clean AlN(10-10), reaction Al(CH3)3(g) → Al(CH3)2* + CH3* (dissociative adsorption; Al(CH3)2 goes to the N atom and CH3 to the Al atom) at two top atoms that face each other across a trough (bare Al and bare N), 1.23 nm² cell by r²SCAN+rVV10 => new Al-N bond length in the product 1.92 Å, new C-Al bond length in the product 1.98 Å
β-Si$_{3}$N$_{4}$(0001) surface with 6.0 NH$_{2}$/nm² and 6.0 NH/nm², reaction N-H* + Al(NMe2)3 → N-Al(NMe2)2* + HNMe2 (first ligand exchange), simulation box cross-sectional area: 1.50 nm2 by r²SCAN+rVV10 => newly formed Al–N bond distance in the final state 1.77 Å